hybrid DFT (HSE06) run on monoclinic Bi3S6Sc in P21/m, no. 11 finished: calculated largest gap near EF = 1.604 eV, calculated energy separation between the highest filled and lowest empty states = 1.604 eV
hybrid DFT (HSE06) run on rhombohedral CrGaO6V2 in R3, no. 146, Va_{V}⁰ center (site 2 of 2), 40-atom cell finished: calculated largest gap near EF = 2.188 eV, calculated energy separation between the highest filled and lowest empty states = 2.188 eV, net spin magnetization integrated over the cell = 1 μ_B, maximum local spin moment = 2.560 μ_B
hybrid DFT (HSE06) run on 2H-BaNiO3 in P63/mmc, W substituting for Ni, 1 in 6 finished: calculated largest gap near EF = 2.452 eV, calculated energy separation between the highest filled and lowest empty states = 2.452 eV, net spin magnetization integrated over the cell = 2 μ_B, maximum local spin moment = 0.832 μ_B
hybrid DFT (HSE06) run on orthorhombic Cd3Mg3O8Zn2 in Amm2, no. 38, Zn_{Cd}⁰ center (site 1 of 2), 32-atom cell finished: calculated largest gap near EF = 1.903 eV, calculated energy separation between the highest filled and lowest empty states = 1.903 eV